First-principles data

[r2SCAN ΔSCF on r2SCAN+rVV10 geometries] amino-functionalized (001) facet of monoclinic-phase HfO₂, carrying 3.8 NH₂ bridges and 3.8 OH bridges per nm², C atom (bonded to O and 2 C; one of 2 alike) of intact adsorbed acetylacetone (enol), areal coverage of 0.95 per square nanometer (remark: not checked against measurements; the surface is metastable, as it has a lower form; at best metastable, as a reacted form is lower; less sure, as electrons probably drifted into a level that the hole pulls down): C 1s BE shift vs. C bound to O and 2 C in Hacac vapor, r(C–O) 1.25 Å, r(C–C) 1.43–1.50 Å = -0.56 eV, final-state (screening) part of the C 1s shift (relative to C bonded to O and 2 C in gaseous Hacac, C-O 1.25 Å, C-C 1.43 to 1.50 Å) = -1.46 eV
[HSE06 ΔSCF on r2SCAN+rVV10 geometries] SiO₂(101) (α-cristobalite, single SiOH: 4.9 nm⁻²), C atom (in CH2In; bonded to 2 H and In) of the adsorbed product of the step O-InMe2* → O-In(CH2)* + CH4 (earlier: InMe3 binds at O-H and loses Me as CH4), areal coverage of 0.61 per square nanometer (remark: not checked against measurements; the product may have lower forms): C 1s BE shift relative to C coordinated to 3 H and one In in trimethylindium (TMI) vapor = -0.97 eV
[r2SCAN ΔSCF on r2SCAN+rVV10 geometries] Si(100)-(2×1), with one Cl on each dimer atom, C atom (in C6H18AlN3; bonded to 3 H and N; C-N 1.49 Å; one of 2 alike) of reacted Al(NMe2)3 (turned into C6H18AlClN3 (with Cl from the slab, on Si)), coverage 0.85 per nm² (remark: not checked against measurements; other products may be lower): C 1s XPS chemical shift from C bound to 3 H and one N in gas-phase Al[N(CH3)2]3 = -0.54 eV, initial-state part of the C 1s shift (relative to C bonded to 3 H and N in gaseous Al(NMe2)3) = 1.34 eV, final-state (screening) part of the C 1s shift (relative to C bonded to 3 H and N in gaseous Al(NMe2)3) = -1.88 eV
[PBEsol ΔSCF on r2SCAN+rVV10 geometries] α-Al₂O₃ (0001) (hydroxylated, bridging OH: 15.3 nm⁻²), C atom (in C4H13AlNO; bonded to 3 H and C) of the adsorbed product of the step O-AlH2(NEtMe2)* + H2O → O-AlH(OH)(NEtMe2)* + H2 (earlier: AlH3(NEtMe2) binds at O-H and loses H as H2), areal coverage of 0.73 per square nanometer (remark: not checked against measurements; the product may have lower forms): core-level C 1s binding-energy shift (relative to C bonded to 3 H and C in gaseous AlH3(NEtMe2)) = -1.85 eV